Calculated properties

[HSE06] La₂C₂N₄O (space group C2/c), P at the O position (P(O)), 1 out of 6: computed width of the largest electronic gap close to EF = 1.853 eV, computed HOMO-LUMO gap = 1.853 eV, total spin magnetic moment of the cell = 1 Bohr magnetons, largest on-site spin moment = 0.536 Bohr magnetons
[MACE-MPA-0 (machine-learned potential)] Ta₅TiFe₂ (space group P4̄m2): polycrystalline shear modulus in the Voigt-Reuss-Hill approximation = 47.40 GPa, VRH-averaged elastic modulus E = 128.3 GPa, highest Γ-point phonon frequency of the simulation cell = 142.8 cm^-1, ΔH_mix relative to Ta₃Fe (Pm3̄n) and Ti₃Fe (Pm3̄n) = -1.474 meV per atom, νH = 0.353, longitudinal sound velocity vl (polycrystalline) = 3.881 km s⁻¹
[HSE06] InPS₃Se (space group P1), O at the S position (O(S)) (site 2 of 3), 1 out of 18: computed width of the largest electronic gap close to EF = 3.188 eV, computed HOMO-LUMO gap = 3.188 eV
[vdW-DF-cx] La2Zr3Zn2 (space group R3m), (11-20) surface, 12.7 Å film: computed band gap = 0.0 eV
[r²SCAN] Pd₂Ge (space group I4/mmm): electronic density of states near the Fermi level (within about 0.2 eV) = 0.315 states/eV per atom, Fermi-surface average of vF = 8.877 10⁵ m/s
[GGA-PBEsol] Zr2RhPt3Si4 (space group P-4m2), neutral Rh vacancy, 40-atom cell: electronic density of states near the Fermi level (within about 0.4 eV) = 0.296 states/eV per atom
[r2SCAN+rVV10] BaNbNiAs₂ (space group I4̄m2), neutral Ba vacancy (V(Ba)), simulation box of 25 atoms: electronic density of states near the Fermi level (within about 0.4 eV) = 0.552 states/eV per atom
[LDA] SrMg₂Rh₂ (space group P4/mbm), neutral Sr vacancy (V(Sr)), simulation box of 30 atoms: electronic density of states near the Fermi level (within about 0.4 eV) = 0.763 states/eV per atom
[HSE06] Fe₄CoAl₂ (space group R3̄m), neutral antisite Fe on the Co sublattice (Fe(Co)), simulation box of 28 atoms: electronic density of states near the Fermi level (within about 0.4 eV) = 0.360 states/eV per atom, spin polarisation of the electronic states near the Fermi level = -30.50 %, total spin magnetic moment of the cell = 47.73 Bohr magnetons, largest on-site spin moment = 2.937 Bohr magnetons
[AM05] Ti3Cu2Al4 (space group C2/m), (010) surface, 4.2 Å film: electronic density of states near the Fermi level (within about 0.2 eV) = 1.017 states/eV per atom
[GGA-PBEsol] CaMg2CdSe4 (space group I4/mmm): C44 = 32.33 GPa, νH = 0.260, longitudinal sound velocity vl (polycrystalline) = 4.781 km s⁻¹, transverse sound velocity vt of the polycrystalline aggregate = 2.722 km s⁻¹, Debye temperature from elastic constants = 320.1 K
[PBEsol+D3] La2OS2 (space group Cmc21), (010) surface, 15.3 Å film: E_vac − E_CBM = 2.6 eV
[GGA-PBEsol] PtCu5 (space group Cm), Co substituting for Cu (site 5 of 5), 1 in 30: electronic density of states near the Fermi level (within about 0.4 eV) = 0.473 states/eV per atom, spin polarisation of the electronic states near the Fermi level = -16.61 %, total spin magnetic moment of the cell = 1.883 Bohr magnetons, largest on-site spin moment = 1.591 Bohr magnetons
[GGA-PBEsol] RuCuAl₄ (space group P4/mmm): minimum optical phonon frequency ω_min at the Γ point (imaginary modes negative) = 127.0 cm^-1
[DD-RSH-CAM] WMo₃Se₆Te₂ (space group P6̄m2), P at the Te position (P(Te)), 1 out of 6 (remark: doubtful): computed width of the largest electronic gap close to EF = 0.524 eV, total spin magnetic moment of the cell = 0.500 Bohr magnetons, largest on-site spin moment = 0.084 Bohr magnetons
[HSE06] VW₈ (space group I4/mmm), (1 0 0) slab, film thickness 18.8 Å: electronic density of states near the Fermi level (within about 0.2 eV) = 0.441 states/eV per atom
[rMS-RPBEl] HfTaNb (space group P3m1), neutral antisite Hf on the Nb sublattice (Hf(Nb)), simulation box of 27 atoms: electronic density of states near the Fermi level (within about 0.4 eV) = 1.248 states/eV per atom
[LDA] In3PAs2 (space group P3m1), neutral In vacancy (site 6 of 6), 48-atom cell (remark: doubtful: the moment doesn't fit the electron count, so bands are partly filled on this k-mesh): total spin magnetic moment of the cell = 0.556 Bohr magnetons, largest on-site spin moment = 0.068 Bohr magnetons
[MS0] Mg₂Cd₂HgTe₅ (space group Imm2), (1 0 0) slab, film thickness 6.9 Å: computed lowest direct bandgap = 1.998 eV
[GGA-PBEsol] InSiTe₃, neutral In vacancy (V(In)) in a sheet, 30-atom cell, chemical potentials of the pure elements (remark: doubtful): ΔEf = 2.9 eV
[GGA-PBEsol] Ti₅Si₃ (space group I4/mcm), neutral B interstitial (Bᵢ), simulation box of 32 atoms: electronic density of states near the Fermi level (within about 0.4 eV) = 0.947 states/eV per atom
[MACE-MPA-0 (machine-learned potential)] RbNaPb₂As₂ (space group P3m1): polycrystalline shear modulus in the Voigt-Reuss-Hill approximation = 9.94 GPa, VRH-averaged elastic modulus E = 25.86 GPa, C11 = 35.72 GPa, C12 = 14.35 GPa, C13 = 16.09 GPa, C33 = 31.23 GPa
[r2SCAN+rVV10] In₃Ga₃SSe₅ (space group Cm): volume per atom = 27 Å^3/atom
[HSE06] In₄S₂Se₃Te, neutral Se vacancy (V(Se)) (site 2 of 3) in a sheet, simulation box of 20 atoms (remark: doubtful): valence band maximum below the vacuum level = 6.4 eV